monoclinic Cd₂Zn₃Se₂Te₃ [No. 8], (010)-oriented surface, film 6.4 angstroms in thickness by PBEsol+D3 => E_vac − E_VBM 5.35 eV
Hf₂Ti₂SnS₁₀, 2D form by TM => E_vac − E_VBM 6.41 eV
monoclinic Ag₂GeS₃ [No. 9], (010)-oriented surface, film 6.0 angstroms in thickness by PBEsol => E_vac − E_VBM 5.68 eV
K2NiF4-type dicalcium silicate [No. 139], (100)-oriented surface, film 8.9 angstroms in thickness by PBEsol => E_vac − E_VBM 4.16 eV
orthorhombic BaCa₃Ge₂ [No. 26], (110)-oriented surface, film 8.6 angstroms in thickness by optPBE-vdW => E_vac − E_VBM 2.65 eV
MgHgSe2 [Pna21], (100) surface, 14.8 Å film by PBEsol => E_vac − E_VBM 5.80 eV
thortveitite-type manganese pyroarsenate, (110)-oriented surface, film 15.7 angstroms in thickness by HLE17 (remark: not the ground state) => E_vac − E_VBM 8.11 eV
orthorhombic CaHOF [No. 31], (100)-oriented surface, film 10.6 angstroms in thickness by r2SCAN => E_vac − E_VBM 6.06 eV
monoclinic Sn₄GeS₅Se₅ [No. 8], 2D form, number of layers: 1 by r²SCAN+D3(BJ) (remark: doubtful) => E_vac − E_VBM 6.58 eV
IrF3 [R-3c], (11-20) surface, 9.9 Å film by HSE06 => E_vac − E_VBM 7.82 eV
BiSF [P3m1], sheet, 1 layer by r²SCAN+rVV10 (remark: doubtful) => E_vac − E_VBM 7.32 eV
rhombohedral Na₂Li₂CaBi₂ [No. 166], (112̄0)-oriented surface, film 9.9 angstroms in thickness by HSE12 => E_vac − E_VBM 4.01 eV
monoclinic In₄AlP₂Sb₃ [No. 8], (010)-oriented surface, film 4.4 angstroms in thickness by HSE06 => E_vac − E_VBM 5.49 eV
lead iodide (PbI₂), 2D form by PBEsol => E_vac − E_VBM 6.34 eV
hexagonal germanium diiodide (GeI₂) [No. 186], 2D form, 2-layer slab by HSEsol => E_vac − E_VBM 6.28 eV
tetragonal Li₂CdSiS₄ [No. 82], (100)-oriented surface, film 14.0 angstroms in thickness by MS-PBEl => E_vac − E_VBM 5.79 eV
GaAl2AsSb2 [Cm], (010) surface, 4.2 Å film by r2SCAN => E_vac − E_VBM 5.41 eV
orthorhombic Ga₅P₃As₂ [No. 44], (010)-oriented surface, film 9.8 angstroms in thickness by PBEsol => E_vac − E_VBM 5.17 eV
BiSbTe3 [R3m], sheet, 3 layers by rev-vdW-DF2 (remark: doubtful) => E_vac − E_VBM 5.09 eV
monoclinic SnZnO₂ [No. 6], (010)-oriented surface, film 15.3 angstroms in thickness by r²SCAN+rVV10 => E_vac − E_VBM 4.52 eV
trigonal RbSnInCl₆ [No. 149], (112̄0)-oriented surface, film 10.6 angstroms in thickness by MS1 => E_vac − E_VBM 6.85 eV
corundum-type indium oxide, (112̄0)-oriented surface, film 11.0 angstroms in thickness by PBEsol+D3 => E_vac − E_VBM 6.44 eV; vs experiment: In2O3 (Ia-3): ionisation energy = 8.15 eV
HfTeSe4 [P2/m], sheet, 3 layers by r²SCAN+D3(BJ) => E_vac − E_VBM 5.74 eV
tetragonal Rb₂TiCl₄Br₂ [No. 139], (100)-oriented surface, film 10.7 angstroms in thickness by r²SCAN+D3(BJ)-ATM => E_vac − E_VBM 7.00 eV
Ruddlesden-Popper Sr2TiO4 [I4/mmm], (100) surface, 5.8 Å film by r²SCAN+SOC => E_vac − E_VBM 3.97 eV
RbSr2TaO5 [Immm], (100) surface, 8.0 Å film by r2SCAN => E_vac − E_VBM 3.72 eV
CoSBr [C2/m], sheet, 2 layers by r2SCAN => E_vac − E_VBM 5.95 eV
monoclinic Bi₅SbS₄Te₅ [No. 8], 2D form, 2-layer slab by r2SCAN (remark: doubtful) => E_vac − E_VBM 5.80 eV
orthorhombic BaMg₂S₃ [No. 71], (010)-oriented surface, film 7.7 angstroms in thickness by HSE06 => E_vac − E_VBM 5.07 eV
tetragonal NaMg₂AlS₄ [No. 121], (100)-oriented surface, film 15.0 angstroms in thickness by PBEsol => E_vac − E_VBM 6.15 eV
monoclinic La₃NPBi [No. 11], (010)-oriented surface, film 8.6 angstroms in thickness by WC => E_vac − E_VBM 2.68 eV
monoclinic NbTeSeI₂ [No. 12], 2D form, number of layers: 1 by rev-vdW-DF2 => E_vac − E_VBM 5.02 eV